DFT results

| formula | symmetry | case | method | remark | total (electronic + ionic) dielectric constant |
|---|---|---|---|---|---|
| ZnSrOTe | P63mc | under biaxial strain of +1.5% in the (10-10) plane | r2SCAN meta-GGA | - | 11.3 |
| La4Sc2O9 | P3m1 | - | GGA-PBEsol | - | 29.9 |
| CaNa2Cl4 | C2/m | - | r2SCAN meta-GGA | - | 5.6 |
| Be2SSe | I-42d | pressure: 4 GPa | GGA-PBEsol | - | 7.4 |
| Ca2MgF6 | P-31m | - | GGA-PBEsol | - | 7.1 |
| Ga4SeSTe4 | P1 | - | r2SCAN meta-GGA | - | 11.3 |
| NbTl3S4 | I-43m | - | GGA-PBEsol | - | 19.9 |
| Li2NaInCl6 | R3 | - | GGA-PBEsol | - | 8.7 |
| PbCdSe2 | R-3m | - | GGA-PBEsol | doubtful | 64.7 |
| KYS2 | P-3m1 | - | GGA-PBEsol | doubtful: it relaxed to a cell whose proportions differ from the given one's by over 8% | 12.2 |
| Cs2PoBrCl5 | I4mm | - | GGA-PBEsol | - | 8.2 |
| RbC | P-62m | using the CsC cell parameters | GGA-PBEsol | - | 18.9 |